Calculated properties

| Formula | Symmetry | Functional | Remark | Energy of mixing from GeTe and GeSe in the R-3m structure [meV/atom] |
|---|---|---|---|---|
| Ge₄Te₃Se | R-3m | r2SCAN+rVV10 | doubtful: it includes the strain energy of another functional's geometry | 6.614 |